Calculated properties

Q: What does DFT-r2SCAN give for an O atom (bonded to 2 In and 2 Zn; 3.98 Å from the defect) at interstitial H (charge -1; as H on metal; nearest metals In at 1.8 Å, In at 2.0 Å, In at 2.9 Å, In at 2.9 Å and In at 3.0 Å) in amorphous In-Zn mixed oxide with a molar In-to-Zn ratio of 1:1 (remark: such values missed their lab check; a learned potential made the glass; usually not the lowest form at this charge)?
A: The electric quadrupole coupling constant C_Q of the O-17 nucleus is 2.09 MHz and the asymmetry η<sub>Q</sub> of the quadrupole coupling tensor is 0.71.

Q: What does LAK on r²SCAN geometries give for an O atom (bonded to 2 In and 1 Ga; 3.07 Å from the defect) at interstitial H (charge -1; as H on metal; nearest metals Ga at 1.7 Å, In at 2.0 Å, In at 2.7 Å, Ga at 3.0 Å and In at 3.6 Å) in amorphous In-Ga mixed oxide with a molar In-to-Ga ratio of 1:1 (remark: such values missed their lab check; a learned potential made the glass; usually not the lowest form at this charge)?
A: The electric quadrupole coupling constant C_Q of the O-17 nucleus is 3.83 MHz.

Q: What does DFT-r2SCAN give for an O atom (bonded to 1 In and 2 Ga; 2.28 Å from the defect) at interstitial H (charge -1; as H on metal; nearest metals Ga at 1.7 Å, Ga at 1.8 Å, Ga at 2.5 Å, In at 2.8 Å and Ga at 3.2 Å) in amorphous phase of InGaZnO<sub>4</sub> (270 K/ps quench) (remark: such values missed their lab check; a learned potential made the glass; usually not the lowest form at this charge; includes a lasting rearrangement of the glass)?
A: The electric quadrupole coupling constant C_Q of the O-17 nucleus is 5.38 MHz and the asymmetry η<sub>Q</sub> of the quadrupole coupling tensor is 0.25.

Task: estimate the LAK on r²SCAN geometries result for an O atom (bonded to 4 In; 3.51 Å from the defect) at interstitial H (charge +1; as a hydroxyl; nearest metals Zn at 2.2 Å, In at 2.5 Å, In at 2.6 Å, In at 2.7 Å and In at 2.9 Å) in amorphous In-Ga-Zn-O (In:Ga:Zn = 10:1:1) (remark: such values missed their lab check; a learned potential made the glass).
Answer: electric quadrupole coupling constant C_Q of the O-17 nucleus 0.82 MHz

Q: What does DFT-r2SCAN give for an O atom (bonded to 1 In, 1 Ga and 2 Zn; 2.83 Å from the defect) at interstitial H (charge +1; as a hydroxyl; nearest metals Zn at 2.3 Å, Zn at 2.3 Å, Zn at 2.5 Å, In at 2.6 Å and In at 2.7 Å) in amorphous In-Ga-Zn oxide (In:Ga:Zn = 3:1:2) (remark: such values missed their lab check; a learned potential made the glass)?
A: The electric quadrupole coupling constant C_Q of the O-17 nucleus is -3.29 MHz and the asymmetry η<sub>Q</sub> of the quadrupole coupling tensor is 0.58.

Q: What does DFT-r2SCAN give for an O atom (bonded to 2 In and 2 Ga; 3.55 Å from the defect) at an O vacancy holding two H (charge +2; as one H on metal and a hydroxyl; the missing O was bonded to 3 Ga; nearest metals Ga at 1.8 Å, Ga at 2.4 Å, Ga at 2.8 Å, Ga at 2.9 Å and Ga at 3.1 Å) in amorphous In-Ga-Zn-O (In:Ga:Zn = 1:4:1) (remark: such values missed their lab check; a learned potential made the glass; the sign means little, as η is near 1)?
A: The electric quadrupole coupling constant C_Q of the O-17 nucleus is -2.08 MHz and the asymmetry η<sub>Q</sub> of the quadrupole coupling tensor is 0.95.

Q: What does LAK on r²SCAN geometries give for an O atom (bonded to 3 In and 1 Zn; 3.04 Å from the defect) at an O vacancy (charge 0; the missing O was bonded to 2 In and 1 Zn; nearest metals In at 1.7 Å, Zn at 1.8 Å, In at 1.9 Å, In at 3.3 Å and Zn at 3.3 Å) in amorphous In-Ga-Zn-O (In:Ga:Zn = 3:1:1) (remark: such values missed their lab check; a learned potential made the glass; it may ionize in a larger cell; includes a lasting rearrangement of the glass)?
A: The electric quadrupole coupling constant C_Q of the O-17 nucleus is -1.83 MHz.

Task: estimate the LAK on r²SCAN geometries result for an O atom (bonded to 3 In; 2.65 Å from the defect) at interstitial H (charge +1; as a hydroxyl; nearest metals In at 2.6 Å, In at 2.7 Å, In at 2.9 Å, In at 3.0 Å and In at 3.2 Å) in amorphous In-Zn mixed oxide with a molar In-to-Zn ratio of 5:1 (remark: such values missed their lab check; a learned potential made the glass).
Answer: electric quadrupole coupling constant C_Q of the O-17 nucleus 4.67 MHz

Q: What does DFT-r2SCAN give for an O atom (bonded to 2 In, 1 Ga and 1 Zn; 3.76 Å from the defect) at interstitial H (charge +1; as a hydroxyl; nearest metals Zn at 2.3 Å, In at 2.3 Å, Zn at 2.4 Å, Ga at 2.7 Å and Zn at 3.0 Å) in amorphous In-Ga-Zn-O (In:Ga:Zn = 2:1:3) (remark: such values missed their lab check; a learned potential made the glass)?
A: The electric quadrupole coupling constant C_Q of the O-17 nucleus is 3.09 MHz and the asymmetry η<sub>Q</sub> of the quadrupole coupling tensor is 0.88.

Task: estimate the DFT-r2SCAN result for an O atom (bonded to 1 In and 2 Zn; 3.21 Å from the defect) at an O vacancy holding one H (charge +1; as H on metal; the missing O was bonded to 1 In, 1 Ga and 2 Zn; nearest metals Zn at 2.0 Å, Zn at 2.0 Å, In at 2.2 Å, Ga at 2.5 Å and Zn at 3.4 Å) in amorphous In-Ga-Zn-O (In:Ga:Zn = 1:1:2) (remark: such values missed their lab check; a learned potential made the glass).
Answer: electric quadrupole coupling constant C_Q of the O-17 nucleus 3.82 MHz and asymmetry η<sub>Q</sub> of the quadrupole coupling tensor 0.62

Task: estimate the DFT-r2SCAN result for an O atom (bonded to 2 In and 1 Ga; 3.23 Å from the defect) at interstitial H (charge -1; as H on metal; nearest metals In at 1.9 Å, In at 2.2 Å, In at 2.5 Å, In at 2.6 Å and Zn at 3.2 Å) in amorphous In-Ga-Zn-O (In:Ga:Zn = 4:1:1) (remark: such values missed their lab check; a learned potential made the glass; usually not the lowest form at this charge; includes a lasting rearrangement of the glass).
Answer: electric quadrupole coupling constant C_Q of the O-17 nucleus 5.09 MHz and asymmetry η<sub>Q</sub> of the quadrupole coupling tensor 0.45

Q: What does LAK on r²SCAN geometries give for an O atom (bonded to 4 In; 2.95 Å from the defect) at interstitial H (charge -1; as H on metal; nearest metals In at 2.0 Å, In at 2.0 Å, In at 2.6 Å, In at 2.8 Å and In at 3.4 Å) in amorphous In2O3 (remark: such values missed their lab check; a learned potential made the glass; usually not the lowest form at this charge)?
A: The electric quadrupole coupling constant C_Q of the O-17 nucleus is -3.29 MHz.